| compound | space group | case | functional | result |
|---|---|---|---|---|
| Sr-La-Zn-In compound SrLaZnIn | F-43m | lattice fixed to that of CaLaZnIn | DFT (PBEsol) | D(E) averaged from about 0.2 eV below to about 0.2 eV above E_F 0.797 states/eV per atom; average band velocity magnitude at E_F 2.828 10⁵ m/s; intraband plasma frequency ω_p (isotropic average) 2.442 eV; directionally averaged resistivity–mean free path product 30.09 10⁻¹⁶ Ω m² |
| TaMoVCrC₂ | P4mm | -1% strain applied along the [110] axis | MS2 | D(E) averaged from about 0.2 eV below to about 0.2 eV above E_F 0.507 states/eV per atom |